{"compound": "substrate-free HfO2 film 8 cation layers thick, cut parallel to the (011) plane of the monoclinic P21/c crystal", "system": "surface loading of 3 HF for every 37 Å² of each face", "method": "PBEsol on r2SCAN+rVV10 geometries", "remark": "not checked against measurements; sensitive to the arrangement of H", "absolute electrostatic potential energy difference between the vacuum regions on either side of the slab [eV]": 0.00}
{"compound": "amorphous SiO2 with 4.1 OH per nm²", "system": "dimethylbis(methylcyclopentadienyl)hafnium adsorbed on a full inhibitor layer of acetic acid (bound by AcOH + OH* → C2H3O2* + H2O; 3.4 per nm²), less one molecule per cell,, 1.45 nm² cell, gas at 10 Pa", "method": "transition-state theory on HSE06-D3(BJ)//r2SCAN+rVV10", "remark": "not checked against measurements; one patch of a glass that a learned potential made; the slab has a lower form; with estimated vibrations", "base-10 logarithm of the equilibrium fractional coverage of the intact adsorbate at 250 °C, without reactions": -7.2}
{"compound": "hydroxylated m-ZrO2(-111) surface (4.5 bridging OH/nm²)", "system": "reaction [C6H6N]* + Ru(tmm)(CO)3 → [C6H6N]Ru(tmm)(CO)2* + CO (Ru(tmm)(CO)3 = tricarbonyl(trimethylenemethane)ruthenium) at a full inhibitor layer of aniline (bound by aniline + OH* → C6H6N* + H2O; 2.3 per nm²), less one molecule per cell,, 1.33 nm² supercell, gas pressure 10 Pa", "method": "transition-state theory on rev-vdW-DF2//r2SCAN+rVV10", "remark": "not checked against measurements; an unconfirmed saddle; the separated products may be too high; with estimated vibrations", "log10(net TOF / s⁻¹) at 150 °C, without competing reactions": -14.9, "log10(net TOF / s⁻¹) at 250 °C, without competing reactions": -12.0, "log10(net TOF / s⁻¹) at 350 °C, without competing reactions": -10.1}
{"compound": "gaseous AlCpH2", "system": "name: (cyclopentadienyl)dihydridoaluminium", "method": "ωB97M-V without VV10//ωB97X-D3(BJ)", "remark": "not checked against measurements", "rotationally averaged electronic polarisability in the static limit [Å³]": 11.9}